DFT results

Mn7Ru6 (C2), 99Ru Mössbauer spectrum by r2SCAN => mean isomer shift δ with respect to metallic ruthenium -0.14 mm/s
CaRu2Sb3 (Cmcm), 99Ru Mössbauer spectrum by r2SCAN => mean isomer shift δ with respect to metallic ruthenium -0.64 mm/s
Ru6MgSc5 (No. 71), 99Ru Mössbauer spectrum by r2SCAN => mean isomer shift δ with respect to metallic ruthenium -0.17 mm/s
Ru3Sc5 (No. 123), 99Ru Mössbauer spectrum by r2SCAN => mean isomer shift δ with respect to metallic ruthenium -0.05 mm/s
Ga4Ru3Ni (No. 47), 99Ru Mössbauer spectrum by r2SCAN => mean isomer shift δ with respect to metallic ruthenium -0.60 mm/s
Pt4Ru5 (No. 139), 99Ru Mössbauer spectrum by r2SCAN => mean isomer shift δ with respect to metallic ruthenium -0.16 mm/s
Ir3Ru3Hf2 (No. 47), 99Ru Mössbauer spectrum by r2SCAN => mean isomer shift δ with respect to metallic ruthenium -0.10 mm/s
Nb2Ru5B2Sb (P4/mbm), 99Ru Mössbauer spectrum by r2SCAN => mean isomer shift δ with respect to metallic ruthenium -0.29 mm/s
Ru5Y2GeSi2 (No. 127), 99Ru Mössbauer spectrum by r2SCAN => mean isomer shift δ with respect to metallic ruthenium -0.44 mm/s
AlRu5Zr2B2 (No. 127), 99Ru Mössbauer spectrum by r2SCAN => mean isomer shift δ with respect to metallic ruthenium -0.21 mm/s
Zr3Nb3Ru10B4 (Amm2), 99Ru Mössbauer spectrum by r2SCAN => mean isomer shift δ with respect to metallic ruthenium -0.12 mm/s
YZr2Ru3 (P4/mmm), 99Ru Mössbauer spectrum by r2SCAN => mean isomer shift δ with respect to metallic ruthenium -0.09 mm/s